1. Ag2 Au5 In6 Sb2 (P1, no. 1), Pb-for-In substitution (site 4 of 6), site fraction 1/12: DFT (PBEsol) N(E) within ~0.4 eV of EF 0.325 states/eV per atom
2. Ag1 F4 Mg1 (P21/c, no. 14), neutral F vacancy (3-fold site), supercell size: 24 atoms: DFT (PBEsol) (remark: doubtful: the average over energy may be far from the value at the Fermi level itself, and can even change the other way) N(E) within ~0.4 eV of EF 0.406 states/eV per atom
3. ZrTaNb2 (P4/mmm), W substituting for Nb, 25% W: DFT-LDA N(E) within ~0.4 eV of EF 1.369 states/eV per atom
4. Hf4 O4 Ti1 Zr3 (Cm, no. 8): DFT (r2SCAN) N(E) within ~0.4 eV of EF 0.284 states/eV per atom, mixing enthalpy with respect to P2/m HfTiO and P2/m HfZrO 11.48 meV atom⁻¹
5. Ir1 Rh1 Y2 (P4/mmm, no. 123): HSEsol N(E) within ~0.4 eV of EF 0.317 states/eV per atom
6. Ba2 Ir3 O9 (I23, no. 197), Ru-for-Ir substitution, site fraction 1/6: DFT (PBEsol) N(E) within ~0.4 eV of EF 0.547 states/eV per atom
7. VPdAu (C2/c): DFT (PBEsol) N(E) within ~0.4 eV of EF 0.796 states/eV per atom
8. Ag1 Co2 Sc5 (Fmmm, no. 69), neutral antisite Sc on the Co sublattice, supercell size: 32 atoms: hybrid DFT (HSE06) N(E) within ~0.4 eV of EF 0.789 states/eV per atom
9. ZrRh5Si (P4/mmm), Pd substituting for Rh (11-fold site), 1 in 20: DFT (r2SCAN) N(E) within ~0.4 eV of EF 0.779 states/eV per atom
10. Be2 Hf1 (P6/mmm, no. 191), neutral Be vacancy, supercell size: 36 atoms: DFT (r2SCAN) N(E) within ~0.4 eV of EF 0.488 states/eV per atom
11. Ga4AlN2P3 (R3m), Pb substituting for Ga (site 3 of 4), 1 in 12: r2SCAN+SOC N(E) within ~0.4 eV of EF 0.164 states/eV per atom
12. Ba3Cu2Si4 (C2/m), neutral Si interstitial, 27-atom cell: MS1 N(E) within ~0.4 eV of EF 0.383 states/eV per atom
13. Al3 Ga2 Ni1 Sc3 (P31m, no. 157), Hg-for-Ga substitution, site fraction 1/6: BLYP N(E) within ~0.4 eV of EF 0.361 states/eV per atom
14. SrAg2BiF8 (P-1): r2SCAN+SOC N(E) within ~0.4 eV of EF 0.488 states/eV per atom
15. PtNi3Si5 (P3m1), Co substituting for Ni (next to 1 Pt and 7 Si), 1 in 12: DFT (PBEsol) N(E) within ~0.4 eV of EF 0.298 states/eV per atom
16. Cu1 Te2 Zr6 (P31m, no. 157), Cl-for-Te substitution, site fraction 1/12: r2SCAN+SOC N(E) within ~0.4 eV of EF 0.617 states/eV per atom